Simulation summary

At the optB88-vdW//r2SCAN+rVV10 level, the reaction C8H11O3Si* + H2O → C8H12O3Si + OH* at a full inhibitor layer of trimethoxy(phenyl)silane (bound by SiPh(OMe)3 + H* → SiC8H11O2* + CH4O; 2.5 per nm²) on amorphous HfO2 with 6.7 OH per nm² (1.19 nm² cell) (remark: r2SCAN+rVV10 missed its lab check on layers' densities and losses; one patch of a glass that a learned potential made) shows a reaction energy (from the separated reactants to the adsorbed products) of 0.39 eV, a reaction energy (from the separated reactants to the separated products) of 1.20 eV and a desorption energy of the gaseous product of 0.81 eV.